We ran PBE0-D3(BJ)//ωB97X-D3(BJ) on the gas-phase ligand exchange Sc(acac)3 + BH3 → ScH(acac)2 + BH2OC(CH3)(CHC(CH3)(O)) (acac: acetylacetonate) (remark: not checked against measurements) and found that its enthalpy of the singlet transition state for step 2 of 2 relative to the separated reactants at 298 K is 88.0 kJ/mol.
We ran DFT-r2SCAN on interstitial In in zinc-blende InP (F-43m) (net spin 1 μB at charge +2 and 0 μB at charge +1) (remark: such values missed their lab check) and found that its PL band width W(0 K) for electron capture by the +2 state is 0.14 eV and its FWHM at 0 K of the luminescence from hole capture by a centre of charge +1 is 0.16 eV.
When Pt(acac) + O → Pt + CH₃C(O)₂CHC(CH₃)O, all species adsorbed, on Pt(111) (acac: acetylacetonate) is calculated with harmonic transition-state theory on rev-vdW-DF2 (remark: this method missed its lab check on barriers; the path may rise further; the barrier may be too low, as DFT didn't follow the whole path; only an estimate, as no saddle converged), the log10 of the forward rate constant in s⁻¹ at 200 °C, per site at unit coverages is -6.6, the log10 of the forward rate constant in s⁻¹ at 300 °C, per site at unit coverages is -3.4, the log10 of the forward rate constant in s⁻¹ at 400 °C, per site at unit coverages is -1.3 and the log10 of the backward rate constant in site⁻¹ s⁻¹ at 300 °C and unit coverages is 5.3.
When the transition state of the gas-phase reaction HfCl4 + Si(OH)3(Si(OH)3) → Hf(Si(OH)3)Cl3 + SiCl(OH)3 (singlet path; second reactant: a molecular model of an oxygen vacancy, which is an Si-Si bond; surface modeled: silica) is calculated with ωB97X-D3(BJ) (remark: another of the model's groups binds in the highest saddle, which may lie too low), the abs(ν_imag) is 37 1/cm, the Hf–O distance for the extra bond between the two reactants is 2.28 Å, the bond order (Mayer) of the additional Hf···O bonding interaction between the reactants is 0.36 and the Hirshfeld fragment charge (first reactant) is -0.27 e.